First-principles data

At the DFT-r2SCAN level, a neutral vanadium-on-Ti antisite defect (6-fold site) in Ti3VC2 (P6_3/mmc) (48-atom cell) (remark: doubtful: the cells may differ in a second way, such as a distortion that only some of them made, so their differences needn't come from the stated change) shows a DOS within ~0.4 eV of EF of 0.650 states/eV per atom. According to HSE06+D3, a two-dimensional structure of InSbSeTe2 (R-3m) (2 layers) has a calculated energy band gap of 0.91 eV. At the DFT-r2SCAN level, Ti3MnPd4 (P4/mmm) shows an average volume per atom of 14.7 Å³/atom. At the DFT-PBEsol level, Bi substituting for Te (next to 3 Hg and 1 Zn) in HgZnTe2 (Pmn21) (1 in 16) shows a substitutional energy of 1.30 eV. According to DFT-HSE06, the (100) surface of K2HOBr (P21/m) (12.6 Å film) has a surface energy γ of 0.19 J m⁻². According to TM, a neutral Te vacancy (site 4 of 6) in Mo2STe3 (P3m1) (36-atom cell, from the pure elements) (remark: doubtful: it includes the strain energy of another functional's geometry) has a formation energy of 2.79 eV. According to HSE06+D3(BJ), NbMo3S4Se4 (P-6m2) has a DOS within ~0.4 eV of EF of 0.172 states/eV per atom, a Voigt–Reuss–Hill shear modulus of 49.16 GPa, a Young's modulus (Voigt–Reuss–Hill average) of 119.4 GPa, a C11 of 222.7 GPa, a C12 of 59.98 GPa and a C13 of 14.21 GPa. At the BEEF-vdW level, the (100) surface of InAl2P2As (I-4m2) (4.0 Å film) (remark: doubtful: it includes the strain energy of another functional's geometry) shows a surface energy γ of 0.65 J m⁻².